DFT results

Ga1 Ir1 Sc1 [#62] was studied in OFR2 (remark: doubtful: it includes the strain energy of another functional's geometry), where its formation energy equals -0.90 eV/atom.
A sheet of TlGeF2Br [P21/m] (1 layer) was studied in TM (remark: doubtful: it includes the strain energy of another functional's geometry), where its formation energy equals -1.57 eV/atom.
Within SevenNet-0+D3(BJ) (machine-learned potential), Sn3ZnO4 [Amm2] (remark: doubtful: it relaxed to a cell whose proportions differ from the given one's by over 8%) is found to have a formation energy of -1.31 eV/atom.
InTaO4 [C2/m] was studied in r²SCAN, where its formation energy equals -2.58 eV/atom.
Within r²SCAN, Cd3 Ga2 La2 [#12] is found to have a formation energy of -0.48 eV/atom.
Within OFR2, Nb1 Pb1 Sn2 Ti2 Zr3 [#38] (remark: doubtful: it includes the strain energy of another functional's geometry) is found to have a formation energy of -0.34 eV/atom.
Hf2CoNi3Si4 [P-4m2] was studied in GGA-PBEsol, where its formation energy equals -0.82 eV/atom.
Within GGA-PBEsol, F1 H4 K5 [#71] is found to have a formation energy of -0.72 eV/atom.
Within HSE, Hg2 S1 Te2 Zn1 [#119] (remark: doubtful: it includes the strain energy of another functional's geometry) is found to have a formation energy of -0.35 eV/atom.
MgYCo3Cu [R3m] was studied in LAK (remark: doubtful: it includes the strain energy of another functional's geometry), where its formation energy equals -0.09 eV/atom.
In the lab, NiMoO4 (C2/m) shows a formation enthalpy of -251.3 kcal/mol, or -1.816 eV/atom (298 K). Within r²SCAN, alpha-NiMoO4 [C2/m] is found to have a formation energy of -1.84 eV/atom.
Cs2 H2 S1 Se1 [#2] was studied in AM05 (remark: doubtful: it includes the strain energy of another functional's geometry), where its formation energy equals -0.89 eV/atom.